formula  symmetry  theory  magnetic moment per atom [μB/atom]
Sc4SiTe3  P2/c  r2SCAN+rVV10  0.00